DFT results

We ran r2SCAN+rVV10 on AcH₂Br in P3̄m1, no. 164 and found that its energy cost of exfoliation per unit area (ΔE_exf) is 12.1 meV Å⁻², its exfoliation energy is 23 meV/atom and its monolayer ionization potential is 6.74 eV.
We ran r2SCAN on a random alloy of RuAl0.5Sc0.5 in Pm-3m and found that its ΔH_mix is 19.3 meV/atom, its interaction parameter Ω is 0.155 eV per shared site, its theoretical density is 7.70 g/cc and its (V − V_Vegard)/V_Vegard is 0.4 %.
We ran HSE06 on the (N_O + N_O) complex in anatase titanium dioxide in I4₁/amd, no. 141 (remark: the host may rearrange around N_O(+3); a level of N_O–N_O may be missing) and found that its pairing energy (N_O[-] + N_O[3+] -> (N_O–N_O)[2+], energy cost of separating the pair) is 3.80 eV.
We ran r2SCAN on V₅Sb₄(310) in I4/m, no. 87 (top layer Sb, then V, Sb and V) and found that its atom-projected moment m of the V atoms closest to the surface is 1.99 μ_B.
When vanadium at the magnesium position in BiMg₂O₆P in Pnma, no. 62 (site 4c at 0.41 0.25 0.8) is calculated with HSE06, the (3+/2+) CTL above the VBM is 0.96 eV, the (3+/2+) CTL below the CBM is 4.12 eV, the (2+/+) CTL above the VBM is 1.76 eV, the (2+/+) CTL below the CBM is 3.32 eV, the (+/0) CTL above the VBM is 3.28 eV and the (+/0) CTL below the CBM is 1.80 eV.
We ran DD-RSH-CAM on Li_Be in Be₂Ge₂AsP₃ in C2, no. 5 and found that its (0/-) CTL above the VBM is 0.04 eV and its (0/-) CTL below the CBM is 1.49 eV.
We ran r2SCAN+rVV10 on the (210) surface of Al4SbAs3 in P-43m (ending in Al over SbAs and, on the other side, ending in Al over 2 As) and found that its mean E_surf is 1.18 J m-2 and its average tensile surface stress (τ_11 + τ_22)/2 is 2.3 N/m.
We ran r2SCAN with HSE06 band edges on V_O in ilmenite-type magnesium metasilicate (in the growth that favours it most) and found that its formation energy with the Fermi level at midgap is 2.34 eV.
We ran r2SCAN on a chemically disordered alloy of ScInGe₂O₇ in C2/m, no. 12 and found that its mean nearest-neighbour Sc–O distance is 2.13 Å and its mean nearest-neighbour In–O distance is 2.18 Å.
When N_S in AlCuGeS₄ in I4̄, no. 82 (in the growth that favours it most) is calculated with r2SCAN with HSE06 band edges, the formation energy with the Fermi level at midgap is 2.06 eV.
When Nd_Mg in inverse spinel magnesium orthostannate in Imma, no. 74 (site 4e at 0 0.25 0.64, in the growth that favours it most) is calculated with r2SCAN with HSE06 band edges, the formation energy with the Fermi level at midgap is 0.51 eV.
We ran r2SCAN on neutral V_Rh in In₅RhY₃ in P6̄2m, no. 189 (Rh-rich) and found that its energy of formation with atoms fixed at their unrelaxed positions is 2.22 eV and its ΔM_tot is 0.0 μ_B.
We ran r2SCAN+rVV10 on a chemically disordered alloy of La₂Sb₀.₂₅Bi₀.₇₅ in I4/mmm, no. 139 and found that its ΔH_mix is 0.3 meV/atom, its interaction parameter Ω is 0.004 eV per shared site, its net spin magnetic moment per atom is 0.31 μ_B/atom, its theoretical density is 7.67 g/cc and its (V − V_Vegard)/V_Vegard is 0.2 %.
We ran r2SCAN on tetragonal tungsten bronze Nb₅Ba₃O₁₅(100) (top layer O (out of NbO₂), then NbO) and found that its work function φ is 3.29 eV.
When O_S in trigonal yttrium oxysulfide is calculated with r2SCAN with HSE06 band edges, the number of unpaired spins in charge state +1 is 1, the number of unpaired spins in charge state 0 is 0.00 and the number of unpaired spins in charge state -1 is 1.
When GdGaO3 in Pnma is calculated with r2SCAN, the formation energy is -2.94 eV atom⁻¹.
We ran HSE06 on a random alloy of Cu2MgSiSe2.5S1.5 in Pmn21 and found that its computed band gap with SOC is 2.39 eV and its computed E_g bowing factor is 0.26 eV.
We ran r2SCAN+rVV10 on TiTe₅(021) in Cmcm, no. 63 (top layer a half layer of Te, then a half layer of Te and Te) and found that its E_surf is 0.24 J m-2.
We ran r2SCAN+rVV10 with HSE06 band edges on Na_W in 2H-tungsten disulfide in P6₃/mmc, no. 194 (remark: further charges may be stable) and found that its zero-phonon energy for hole capture at a centre of charge -2 is 0.97 eV, its reorganisation energy λ for hole capture by a centre of charge -2 is 0.05 eV, its E_em (radiative h⁺ capture, initial charge -2) is 0.92 eV and its full width at half maximum of the emission band at room temperature for hole capture at charge -2 is 0.12 eV.
We ran r2SCAN+rVV10 with HSE06 band edges on V_Mg in CaAl2Si2-type Mg₂BaAs₂ (in the growth that favours it most) and found that its formation energy with the Fermi level at midgap is 1.68 eV.
When Hf on Zr's site next to Y on Zr's site in monoclinic ZrO2 in P21/c is calculated with HSE06 (remark: the host may rearrange around Y_Zr(+1)), the pairing energy (Fermi level at the host's own trapped hole's level, energy cost of separating the pair) is 0.01 eV.
When Tm on Ca's site in Ca3SbBO3 in P63/mmc (site 2b at 0 0 0.25, in the growth that favours it most) is calculated with r2SCAN with HSE06 band edges (remark: further charges may be stable), the defect formation energy of the +1 charge state for E_F at the valence band edge is -0.55 eV, the defect formation energy of the 0 charge state for E_F at the valence band edge is 1.98 eV and the defect formation energy of the -1 charge state for E_F at the valence band edge is 5.44 eV.
When Mg_Sc in ScAgS₂ in P3̄m1, no. 164 is calculated with r2SCAN with HSE06 band edges, the (0/-) CTL above the VBM is 0.01 eV and the (0/-) CTL below the CBM is 1.92 eV.
When cubic barium titanate(110) in Pm3̄m, no. 221 (top layer a half layer of O, then BaTiO) is calculated with r2SCAN, the computed E_g,surf is 2.17 eV.
We ran r2SCAN with HSE06 band edges on Y_Ca in dicalcium stannide (Ca₂Sn) in Pnma, no. 62 (site 4c at 0.16 0.25 0.57, in the growth that favours it most) (remark: further charges may be stable) and found that its defect formation energy of the +1 charge state for E_F at the valence band edge is -0.02 eV and its defect formation energy of the 0 charge state for E_F at the valence band edge is 0.36 eV.
When N_C in C₉H₂₁P in P1̄, no. 2 (site 2i at 0.22 0.33 0.44, in equilibrium with the phases into which the crystal would decompose) is calculated with r2SCAN+rVV10 with HSE06 band edges, the formation energy with the Fermi level at midgap is 2.06 eV.
When V_Mg in ZnHgMg₂Se₄ in I4̄2m, no. 121 is calculated with r2SCAN+rVV10 with HSE06 band edges, the ZPL energy for electron capture by the +2 charge state is 1.13 eV, the Franck–Condon shift for electron capture at charge +2 is 0.77 eV, the mean phonon energy ħω for electron capture at q = +2 is 17 meV, the lower limit on the Huang–Rhys factor for electron capture by a center of charge +2 is 45.5 and the classical barrier for electron capture by multiphonon emission at a center of charge +2 is 0.04 eV.
When Zr on Sc's site next to interstitial H in cubic Sc2O3 in Ia-3 is calculated with HSE06, the (2+/0) CTL above the VBM is 3.45 eV, the (2+/0) CTL below the CBM is 2.24 eV, the (0/2-) CTL above the VBM is 5.48 eV and the (0/2-) CTL below the CBM is 0.22 eV.
When a dilute Mg solute in ThSi2-type YSi2 in I41/amd is calculated with r2SCAN (remark: it replaces Si), the ΔH_sol at saturation is 0.55 eV, the volume change ΔV is 8.1 Å³ per solute atom and the vacancy–solute binding energy at the most strongly binding neighbor site is 0.21 eV.
We ran r2SCAN on IrEu₂LiO₆(001) in P2₁/c, no. 14 (top layer Eu₂O₂, then 2 O) and found that its work function φ is 3.54 eV.
We ran r2SCAN on neutral V_Ba in Ti₁₁Ba₄O₂₆ in P1, no. 1 (site 1a at 0.49 0.99 1.0, Ba-rich) and found that its ΔM_tot is 0.0 μ_B.
We ran r2SCAN+rVV10 with HSE06 band edges on V_Te in Zn₃TeSe₂ in Cc, no. 9 (in the growth that favours it most) and found that its defect formation energy of the +2 charge state for E_F at the valence band edge is 0.33 eV, its defect formation energy of the +1 charge state for E_F at the valence band edge is 1.81 eV and its defect formation energy of the 0 charge state for E_F at the valence band edge is 2.38 eV.